Calculated properties

When a recoiling O atom in HfO2 (monoclinic baddeleyite structure, axes a < b < c, β = 99°, bonded to 4 Hf, 192-atom cell at 0 K, kicked along [-0.2 -0.29 -1], 33° from pointing at a bonded neighbour, on a line that passes 0.9 Å from the O atom 2.5 Å ahead, one trajectory after a recoil of 42.8 eV) is calculated with RPBE on r²SCAN geometries (remark: not checked against measurements), the energy stored in the relaxed damage is 5.56 eV.
When interstitial oxygen near the interface between Si4O5N2 and Si(001) (2.3 Å into the Si from interface 1, bonded to 2 Si at charge 0) is calculated with HSE06 (remark: one site in one model), the net spin moment (charge state 0) is 0.00 μB, the length of the O atom's shortest bond, to Si (charge state 0) is 1.627 Å and the intrinsic atomic orbital (IAO) charge of the O atom (charge state 0) is -0.90 e.
When the P_Ge-V_Ge complex in diamond-cubic germanium (at the measured lattice, charge 0, spin 1/2, about Cs symmetry, nucleus: P with 3 Ge at 2.38 Å, part of the defect, 3.75 Å from the atom with the most spin) is calculated with DD-PBE0 on HSE06 geometries (remark: probably depends on the cell's size; sensitive to the k-mesh; rough, as it's sensitive to the k-mesh; the isotropic part lacks core polarization), the isotropic ³¹P hyperfine coupling a is 1.26 MHz and the axial ³¹P hyperfine coupling b (A∥ = a + 2b) is 0.03 MHz.
We ran r2SCAN on Al on Zr's site next to Si on Hf's site in HfZrO4 (Pc) (polar orthorhombic phase, Hf and Zr in alternate (001) planes, charge -1, C1 symmetry) and found that its mean distance from Si to 3 O neighbours (for the defect's Si, 96-site cell, one k-point) is 1.753 Å and its net spin moment is 0 μB.
We ran HISS + transition-state theory with a kT/h prefactor on an O vacancy in the near-interface region of SiO2 on polar-face Al0.25Ga0.75N (3.0 Å into the amorphous SiO2 from interface 1, the metal face, (0001), of Al0.25Ga0.75N against SiO2, total charge +1, reaction: Si-H-Si → Si-Si + H on a nearby anion) (remark: one path at one site in one model; not checked against measurements) and found that its log10 of the zero-point-corrected forward rate per second (at 125 °C) is -13.1, its log10 of the zero-point-corrected forward rate per second (at 400 °C) is -2.2, its log10 of the zero-point-corrected reverse rate per second (at 125 °C) is -6.2 and its log10 of the zero-point-corrected reverse rate per second (at 400 °C) is 1.8.
When Zn2SnO4 (P4122) with W on 6.25% of the Zn sites (1.5×10²¹ cm⁻³) (periodic array of neutral dopants, site beside 6 O, at the undoped r2SCAN lattice, site symmetry 2, no spin-orbit coupling) is calculated with TASK on r²SCAN geometries (remark: the same calculation in HSE06 missed its lab check), the rise of the absorption edge (undoped host with as many electrons in rigid bands) is 1.284 eV, the optical effective mass (undoped host with as many electrons in rigid bands) is 0.487 m_e and the unscreened plasma energy (undoped host with as many electrons in rigid bands) is 2.09 eV.
We ran optB88-vdW//rev-vdW-DF2 on the reaction Ni(Me-amd)2* + H* → Ni(Me-amd)* + HMe-amd* on Ni/Si-terminated NiSi(010) (axes b < a < c) (HMe-amd: N,N'-dimethylacetamidine, Me-amd: N,N'-dimethylacetamidinate) (remark: the same calculation in rev-vdW-DF2 missed its lab check; the surface itself rearranges; only an estimate, as no saddle converged) and found that its activation barrier from the separately adsorbed reactants is 0.90 eV.
When the Ga vacancy plus 2 H near the interface of Al2SiO5 on GaN(0001) (3.5 Å deep in GaN, interface 1, Ga-face (0001) GaN/Al2SiO5) is calculated with HSE06 (remark: one site in one model; not checked against measurements), the binding energy (positive if bound) relative to 2 separate atoms of interstitial H 5.1 Å into the GaN (Fermi level at the CBM of GaN) is 6.61 eV.